Computed values

We ran DFT-PBE on a (001) slab of S-MgCuAl₂ (film thickness 14.2 Å) and found that its average DOS within approximately ±0.2 eV of the Fermi level is 0.357 states/eV per atom.

Experiment gives Cu (Fm-3m) a mean surface energy of 1.7 J/m² (solid-vapor). When the (10-10) surface of 4H-Cu [P63/mmc] (4.5 Å film) is calculated with DFT-PBE, the surface energy γ is 1.33 J m-2.